- Nb3TiC4 (Pm-3m): DFT-PBEsol formation energy -0.74 eV/atom